Simulation summary

* a-InGaZnO (In:Ga:Zn = 1:2:1), O atom (neighbours Ga at 1.95 Å (which has 4 O), Ga at 1.95 Å (4 O), In at 2.25 Å (5 O), Zn at 2.32 Å (4 O); 1.58 Å from the defect) at an O vacancy (charge +2; the missing O was bonded to 1 In, 1 Ga and 1 Zn; nearest metals Ga at 1.9 Å, Zn at 2.1 Å, In at 3.0 Å, In at 3.1 Å and In at 3.4 Å), broadening width 1 eV, energies corrected to reproduce the experimental peak in ZnO: r2SCAN with a full core hole (remark: not checked against measurements; a learned potential made the glass; the structure isn't a minimum in HSE06; includes a lasting rearrangement of the glass) O K-edge XAS peak cross-section (1st of 3 peaks) 1.27 Mb, σ_abs at O K-edge peak 2 of 3 0.82 Mb, O K-edge absorption cross section at the 3rd of 3 peaks 0.43 Mb
* Ga2O3 (amorphous), O atom (neighbours Ga at 1.83 Å (which has 4 O), Ga at 1.85 Å (4 O), Ga at 1.85 Å (4 O)), defect-free, melt-quenched sample 8, broadened by 1 eV, energy scale aligned to the experimental peak of ZnO: r2SCAN with half a core hole (remark: not checked against measurements; a learned potential made the glass) O K-edge XAS peak cross-section (1st of 4 peaks) 1.08 Mb, σ_abs at O K-edge peak 2 of 4 1.26 Mb, O K-edge absorption cross section at the 3rd of 4 peaks 1.25 Mb, O K-edge XAS intensity at the top of peak 4 of 4 (as a cross section) 0.45 Mb
* a-InGaZnO (In:Ga:Zn = 3:1:2), O atom (neighbours Ga at 1.90 Å (which has 5 O), Zn at 1.99 Å (4 O), Zn at 2.08 Å (5 O), In at 2.48 Å (6 O)), defect-free, melt-quenched sample 5, broadened by 1 eV, energy scale aligned to the experimental peak of ZnO: r2SCAN with a full core hole (remark: not checked against measurements; a learned potential made the glass) O K-edge XAS peak cross-section (1st of 2 peaks) 1.27 Mb, σ_abs at O K-edge peak 2 of 2 0.75 Mb
* a-InGaZnO (In:Ga:Zn = 2:3:1), O atom (neighbours Ga at 1.95 Å (which has 5 O), In at 2.18 Å (6 O), In at 2.18 Å (6 O), In at 2.32 Å (5 O)), defect-free, melt-quenched sample 4, broadened by 1 eV, energy scale aligned to the experimental peak of ZnO: r2SCAN with a full core hole (remark: not checked against measurements; a learned potential made the glass) O K-edge XAS peak cross-section (1st of 3 peaks) 0.92 Mb, σ_abs at O K-edge peak 2 of 3 0.94 Mb, O K-edge absorption cross section at the 3rd of 3 peaks 0.35 Mb
* a-InGaZnO (In:Ga:Zn = 2:1:2), O atom (of a hydroxyl; neighbours Zn at 1.96 Å (which has 4 O), Zn at 1.96 Å (4 O), Zn at 2.19 Å (5 O); H at 0.978 Å; 0.98 Å from the defect) at interstitial H (charge +1; as a hydroxyl; nearest metals Zn at 2.4 Å, Zn at 2.5 Å, Zn at 2.5 Å, In at 2.6 Å and In at 3.0 Å), broadening width 1 eV, energies corrected to reproduce the experimental peak in ZnO: r2SCAN with a full core hole (remark: not checked against measurements; a learned potential made the glass; includes a lasting rearrangement of the glass) O K-edge XAS peak cross-section (1st of 3 peaks) 1.38 Mb, σ_abs at O K-edge peak 2 of 3 1.39 Mb, O K-edge absorption cross section at the 3rd of 3 peaks 0.48 Mb
* amorphous In-Ga oxide (In:Ga = 1:2), mean spectrum of 8 random O atoms, defect-free, quenched sample 1, 1 eV broadening, energy scale calibrated to ZnO's measured peak: LAK with a full core hole on r2SCAN geometries (remark: not checked against measurements; a learned potential made the glass) height of the only peak in the O K-edge absorption cross-section 1.08 Mb
* a-InGaZnO (In:Ga:Zn = 2:1:1), O atom (neighbours Zn at 1.91 Å (which has 3 O), Zn at 1.97 Å (4 O), In at 2.15 Å (5 O), Zn at 2.19 Å (5 O)), defect-free, melt-quenched sample 7, broadened by 1 eV, energy scale aligned to the experimental peak of ZnO: r2SCAN with a full core hole (remark: not checked against measurements; a learned potential made the glass) O K-edge XAS peak cross-section (1st of 3 peaks) 1.17 Mb, σ_abs at O K-edge peak 2 of 3 0.70 Mb, O K-edge absorption cross section at the 3rd of 3 peaks 0.51 Mb
* amorphous InGaO_x (In/Ga = 2/1), O atom (neighbours In at 2.05 Å (which has 6 O), In at 2.08 Å (6 O), In at 2.10 Å (6 O)), defect-free, melt-quenched sample 2, broadened by 1 eV, energy scale aligned to the experimental peak of ZnO: r2SCAN with a full core hole (remark: not checked against measurements; a learned potential made the glass) O K-edge XAS peak cross-section (1st of 4 peaks) 0.82 Mb, σ_abs at O K-edge peak 2 of 4 0.78 Mb, O K-edge absorption cross section at the 3rd of 4 peaks 0.78 Mb, O K-edge XAS intensity at the top of peak 4 of 4 (as a cross section) 0.34 Mb
* amorphous InGaO_x (In/Ga = 3/1), O atom (neighbours In at 2.02 Å (which has 4 O), In at 2.10 Å (5 O), In at 2.12 Å (6 O); 3.16 Å from the defect) at an O vacancy (charge +2; the missing O was bonded to 2 In and 1 Ga; nearest metals Ga at 2.1 Å, In at 2.5 Å, In at 2.7 Å, In at 3.1 Å and In at 3.2 Å), broadening width 1 eV, energies corrected to reproduce the experimental peak in ZnO: LAK with a full core hole on r2SCAN geometries (remark: not checked against measurements; a learned potential made the glass) O K-edge XAS peak cross-section (1st of 4 peaks) 0.73 Mb, σ_abs at O K-edge peak 2 of 4 0.70 Mb, O K-edge absorption cross section at the 3rd of 4 peaks 0.78 Mb, O K-edge XAS intensity at the top of peak 4 of 4 (as a cross section) 0.38 Mb
* a-InGaZnO (In:Ga:Zn = 1:4:1), O atom (neighbours Ga at 1.89 Å (which has 4 O), Ga at 1.89 Å (4 O), In at 2.27 Å (5 O), Zn at 2.43 Å (5 O)), defect-free, melt-quenched sample 2, broadened by 1 eV, energy scale aligned to the experimental peak of ZnO: LAK with a full core hole on r2SCAN geometries (remark: not checked against measurements; a learned potential made the glass) height of the only peak in the O K-edge absorption cross-section 1.39 Mb
* amorphous InZnO_x (In/Zn = 1/2), O atom (of a hydroxyl; neighbours Zn at 1.95 Å (which has 4 O), Zn at 1.97 Å (4 O), Zn at 2.03 Å (4 O); H at 1.028 Å; 1.03 Å from the defect) at interstitial H (charge +1; as a hydroxyl; nearest metals Zn at 2.3 Å, Zn at 2.4 Å, Zn at 2.6 Å, Zn at 2.6 Å and Zn at 2.6 Å), broadening width 1 eV, energies corrected to reproduce the experimental peak in ZnO: r2SCAN with a full core hole (remark: not checked against measurements; a learned potential made the glass) O K-edge XAS peak cross-section (1st of 2 peaks) 1.00 Mb, σ_abs at O K-edge peak 2 of 2 1.41 Mb
* amorphous In-Ga-Zn oxide (In:Ga:Zn = 1:1:2), O atom (neighbours Ga at 1.82 Å (which has 4 O), Zn at 1.95 Å (4 O), In at 2.11 Å (5 O)), defect-free, quenched sample 5, 1 eV broadening, energy scale calibrated to ZnO's measured peak: LAK with a full core hole on r2SCAN geometries (remark: not checked against measurements; a learned potential made the glass) O K-edge XAS peak cross-section (1st of 3 peaks) 0.94 Mb, σ_abs at O K-edge peak 2 of 3 0.88 Mb, O K-edge absorption cross section at the 3rd of 3 peaks 0.38 Mb
* amorphous InZnO_x (In/Zn = 2/1), O atom (neighbours Zn at 1.90 Å (which has 4 O), In at 2.05 Å (5 O), In at 2.13 Å (5 O), Zn at 2.46 Å (5 O)), defect-free, melt-quenched sample 8, broadened by 1 eV, energy scale aligned to the experimental peak of ZnO: r2SCAN with a full core hole (remark: not checked against measurements; a learned potential made the glass) O K-edge XAS peak cross-section (1st of 3 peaks) 0.81 Mb, σ_abs at O K-edge peak 2 of 3 0.86 Mb, O K-edge absorption cross section at the 3rd of 3 peaks 0.63 Mb
* amorphous InGaO_x (In/Ga = 1/1), O atom (neighbours Ga at 2.09 Å (which has 5 O), In at 2.13 Å (5 O), In at 2.25 Å (5 O), In at 2.51 Å (6 O)), defect-free, melt-quenched sample 8, broadened by 1 eV, energy scale aligned to the experimental peak of ZnO: r2SCAN with half a core hole (remark: not checked against measurements; a learned potential made the glass) height of the only peak in the O K-edge absorption cross-section 1.13 Mb
* amorphous In-Ga-Zn oxide (In:Ga:Zn = 3:1:1), O atom (neighbours Ga at 1.86 Å (which has 4 O), In at 2.06 Å (4 O), In at 2.18 Å (6 O)), defect-free, quenched sample 5, 1 eV broadening, energy scale calibrated to ZnO's measured peak: r2SCAN with half a core hole (remark: not checked against measurements; a learned potential made the glass) height of the only peak in the O K-edge absorption cross-section 1.11 Mb
* amorphous In-Ga-Zn oxide (In:Ga:Zn = 2:2:1), O atom (neighbours Ga at 1.91 Å (which has 4 O), Zn at 2.02 Å (4 O), Zn at 2.05 Å (4 O), In at 2.15 Å (5 O)), defect-free, quenched sample 8, 1 eV broadening, energy scale calibrated to ZnO's measured peak: LAK with a full core hole on r2SCAN geometries (remark: not checked against measurements; a learned potential made the glass) O K-edge XAS peak cross-section (1st of 4 peaks) 1.12 Mb, σ_abs at O K-edge peak 2 of 4 0.77 Mb, O K-edge absorption cross section at the 3rd of 4 peaks 0.59 Mb, O K-edge XAS intensity at the top of peak 4 of 4 (as a cross section) 0.39 Mb